With r2SCAN meta-GGA, we obtain for a Sc-for-Mg substitution paired with a N-for-O substitution in rock-salt MgO (q = 0) (remark: such values missed their lab check) an O 1s ΔBE (initial state, defective minus perfect crystal, 4-atom average at 2.4 Å from the defect center) of 0.30 eV, an average initial-state O 1s core-level shift (CLS, binding-energy scale) from pristine bulk for 4 atoms in the shell 3.2 Å from the defect center, lower in value of the shell's 2 environments of -0.09 eV and an O 1s BE shift vs. defect-free bulk in the initial-state approximation (single atom 3.2 Å from the defect centre, higher-valued of 2 environments at this distance) of 0.17 eV.
With r2SCAN meta-GGA, we obtain for S on O's site next to Sr on Hf's site in monoclinic HfO2 (space group P21/c) (charge 0, on the O site with 3 Hf at 2.04 to 2.14 Å) (remark: such values missed their lab check) an O 1s BE shift vs. defect-free bulk in the initial-state approximation (single atom 3.2 Å from the defect centre, 2nd highest in value of 3 environments at this distance) of 0.20 eV, an initial-state ΔE$_{B}$(O 1s), defective minus perfect crystal, for a single atom 3.2 Å from the defect centre (highest signed value of 3 site types there) of 0.26 eV, an O 1s binding energy shift relative to defect-free bulk in the initial-state approximation (single atom 3.4 Å from the defect centre) of -0.15 eV, an O 1s binding energy shift relative to defect-free bulk in the initial-state approximation (single atom 3.5 Å from the defect centre) of -0.40 eV, an O 1s binding energy shift relative to defect-free bulk in the initial-state approximation (single atom 3.6 Å from the defect centre) of 0.45 eV and an O 1s binding energy shift relative to defect-free bulk in the initial-state approximation (single atom 3.8 Å from the defect centre) of -0.33 eV.
Calculations on Ca on Y's site next to F on O's site in cubic Y2O3 (space group Ia-3) (charge 0, on the Y site with 6 O at 2.28 Å) with r2SCAN meta-GGA (remark: such values missed their lab check) yield an O 1s binding energy shift relative to defect-free bulk in the initial-state approximation (single atom 5.2 Å from the defect centre) of 0.17 eV.
With r2SCAN meta-GGA, we obtain for Ta on Ti's site in rutile TiO2 (space group P42/mnm) (charge +1) (remark: such values missed their lab check) an O 1s ΔBE (initial state, defective minus perfect crystal, 6-atom average at 2.0 Å from the defect center) of 0.07 eV, an O 1s ΔBE (initial state, defective minus perfect crystal, 6-atom average at 3.5 Å from the defect center) of -0.06 eV, an O 1s binding energy shift relative to defect-free bulk in the initial-state approximation (single atom 3.6 Å from the defect centre) of -0.05 eV and an O 1s ΔBE (initial state, defective minus perfect crystal, 3-atom average at 4.6 Å from the defect center) of 0.07 eV.